Simulation summary

NaBeAs (space group No. 129) was studied in HLE17, where its hole conductivity effective mass (directional harmonic mean) equals 0.361 m0.
NaLi3H4Se4 (space group No. 5) was studied in PBEsol+D3, where its hole conductivity effective mass (directional harmonic mean) equals 0.893 m0.
Within PBEsol, AuAlS2 (space group No. 15) is found to have a hole conductivity effective mass (directional harmonic mean) of 0.409 m0, a shear modulus (VRH average) of 37.70 GPa, an E_Hill of 98.32 GPa, a Hill-averaged Poisson ratio of 0.304 and an aggregate compressional wave velocity VP of 4.559 km s⁻¹.
Within vdW-DF2, Mg4ZnTe5 (space group No. 160) is found to have a hole conductivity effective mass (directional harmonic mean) of 0.326 m0.
CaZrCl6 (space group No. 225) was studied in PBEsol (remark: doubtful), where its hole conductivity effective mass (directional harmonic mean) equals 1.867 m0.
Within r²SCAN+SOC, RaIn2H6 (space group No. 160) is found to have a hole conductivity effective mass (directional harmonic mean) of 1.167 m0.
Within PBEsol, Li2ZnF4 (space group No. 139) is found to have a hole conductivity effective mass (directional harmonic mean) of 1.224 m0.
Within PBEsol, Mg2Cd4ZnTe7 (space group No. 160) is found to have a hole conductivity effective mass (directional harmonic mean) of 0.244 m0, a shear modulus (VRH average) of 14.01 GPa, an E_Hill of 37.67 GPa, an elastic tensor component C11 of 62.59 GPa and an elastic tensor component C12 of 30.73 GPa.
Within r²SCAN+rVV10, Mo3Se4TeS (space group No. 8) (remark: doubtful: the gap is so narrow that the bands may be inverted) is found to have a hole conductivity effective mass (directional harmonic mean) of 0.751 m0.
Rb2LiAgThO4 (space group No. 8) was studied in SG4 (remark: doubtful), where its hole conductivity effective mass (directional harmonic mean) equals 3.047 m0.
InScAl3N5 (space group No. 160) was studied in r2SCAN, where its hole conductivity effective mass (directional harmonic mean) equals 0.802 m0.
Be2CuAlTe4 (space group No. 121) was studied in r2SCAN, where its hole conductivity effective mass (directional harmonic mean) equals 0.332 m0.
GdSc5TeO12 (space group No. 1) was studied in HSE06 (remark: doubtful), where its hole conductivity effective mass (directional harmonic mean) equals 2.871 m0.
CaFe2S4 (space group I4/m) was studied in MS-PBEl, where its hole conductivity effective mass (directional harmonic mean) equals 1.269 m0 and its largest on-site spin moment equals 3.425 μB.
Within PBEsol, GaAlS2Se (space group No. 8) is found to have a hole conductivity effective mass (directional harmonic mean) of 0.966 m0, a shear modulus (VRH average) of 21.43 GPa, an E_Hill of 52.80 GPa, a Hill-averaged Poisson ratio of 0.232 and an aggregate compressional wave velocity VP of 4.155 km s⁻¹.
BaMgTl2Cl6 (space group No. 148) was studied in PBEsol, where its hole conductivity effective mass (directional harmonic mean) equals 1.838 m0.
Within PBEsol, CsRbTeF6 (space group No. 143) (remark: doubtful) is found to have a hole conductivity effective mass (directional harmonic mean) of 6.295 m0.
SrCaAuBi (space group No. 216) was studied in BEEF-vdW, where its hole conductivity effective mass (directional harmonic mean) equals 0.162 m0, its shear modulus (VRH average) equals 19.14 GPa, its E_Hill equals 48.49 GPa, its elastic tensor component C11 equals 77.29 GPa and its elastic tensor component C12 equals 13.29 GPa.
Within AM05, CdZnIn4O8 (space group No. 160) (remark: doubtful) is found to have a hole conductivity effective mass (directional harmonic mean) of 1.443 m0.
Within PBEsol, KCaClBr2 (space group No. 63) is found to have a hole conductivity effective mass (directional harmonic mean) of 1.252 m0, a shear modulus (VRH average) of 11.00 GPa, an E_Hill of 28.23 GPa, a Hill-averaged Poisson ratio of 0.283, an aggregate compressional wave velocity VP of 3.444 km s⁻¹ and a polycrystalline transverse sound velocity of 1.895 km s⁻¹.
Within PBEsol, Na2CdSnS3Se (space group No. 8) (remark: doubtful) is found to have a hole conductivity effective mass (directional harmonic mean) of 1.477 m0.
Within HLE17, MgGePN (space group No. 24) is found to have a hole conductivity effective mass (directional harmonic mean) of 0.525 m0.
Within EV93, Rb2PtO2 (space group No. 71) is found to have a hole conductivity effective mass (directional harmonic mean) of 1.654 m0.
Na2Al2S3Te (space group No. 5) was studied in LDA (remark: doubtful), where its hole conductivity effective mass (directional harmonic mean) equals 0.648 m0.
strontium hexafluorotitanate (SrTiF6) (space group No. 166) was studied in PBEsol (remark: doubtful), where its hole conductivity effective mass (directional harmonic mean) equals 2.825 m0.
MgYScHfO6 (space group R3) was studied in r2SCAN (remark: doubtful: two programs disagree under PBEsol), where its hole conductivity effective mass (directional harmonic mean) equals 2.551 m0.
HgScOSe (space group No. 12) was studied in LDA, where its hole conductivity effective mass (directional harmonic mean) equals 0.569 m0.
Within MVS, Li4BaAs2 (space group No. 166) is found to have a hole conductivity effective mass (directional harmonic mean) of 0.484 m0.
Within LDA, BaMgS2O8 (space group No. 148) is found to have a hole conductivity effective mass (directional harmonic mean) of 2.740 m0.
Within WC, Sr4CaTe5 (space group No. 139) is found to have a hole conductivity effective mass (directional harmonic mean) of 0.335 m0.
Within r²SCAN+rVV10, PbB2SiO6 (space group No. 148) is found to have a hole conductivity effective mass (directional harmonic mean) of 1.458 m0.
Within PBEsol, CdAl4As4Se (space group R3m) is found to have a hole conductivity effective mass (directional harmonic mean) of 0.255 m0.